Computed values

SnHgCu₂SeS₃ in Cm was studied in DFT-LDA (remark: doubtful: it includes the strain energy of another functional's geometry), where its ΔH_mix relative to Cu₂HgSnSe₄ (I4̄2m) and Cu₂HgSnS₄ (I4̄2m) equals 2.197 meV atom⁻¹.